According to HISS + transition-state theory with r2SCAN prefactors, interstitial H in amorphous InGaZnO4 (cooled at 270 K/ps) (mean over samples) (remark: a learned potential made the glass; the activation energy is too high, to judge by measurements) has an Ea from an Arrhenius fit of the defect diffusivity over 100–400 °C, charge state +1 of 1.39 eV.